## Sn2Mg3SiN6 (space group P31m, #157)
HSE06 hybrid DFT results
remark: doubtful: it includes the strain energy of another functional's geometry
E_mix (ref. MgSnN2 and MgSiN2, both P3m1): -35.49 meV per atom